Simulation summary

## the reaction BH2F* → BH2* + F* on Rh(111)
RPBE//rev-vdW-DF2 results
remark: not checked against measurements
reaction energy with each species adsorbed separately: -0.09 eV

## Mo(110) with 3.6 Cl per nm² on its terrace, etch step *MoO2 + *Cl → MoO2Cl(g) (the Mo is an adatom, and takes Cl from the terrace), 1.12 nm² cell
rev-vdW-DF2//r2SCAN+rVV10 results
remark: not checked against measurements; the open-shell product is less sure
ΔE_rxn (to separated products): 5.71 eV
energy change on desorption of the gaseous product: 5.31 eV
desorption energy of the gaseous product from its lowest adsorbed form found: 5.55 eV